First-principles data

At the ωB97M-V/SMD//B3LYP-D4 level, the first intermediate in the aqueous cleavage of the Si-N bond of Si(NH2)2(OH)-NHSiH3 (a cluster model of silicon nitride) by H3PO4 (1 further explicit water, etchant at 1 mol/L, associative path; at this point: adduct) shows a Si(central)–N(leaving) Wiberg index of 0.81, a partial charge on the central Si from IAO population analysis of 1.80 e and a q_IAO(leaving N) of -1.18 e.
At the r2SCAN + one-dimensional multiphonon theory with HSE06 coupling level, Se at the O position (SeO) in beta-gallium sesquioxide (C2/m) (O site surrounded by 3 Ga atoms averaging 1.91 Å away, m_tot(q = +2) = 0 μB, m_tot(q = +1) = 1 μB) (remark: a lower electronic state was found; one charge is never the lowest (negative U); one vibration describes it poorly; from an extrapolated curve; other routes probably dominate; such values missed their lab check badly, and real capture can be far faster) shows an electron capture cross-section σ_n at 300 K via direct multiphonon emission, defect charge q = +2 before capture of 7.3e-15 cm².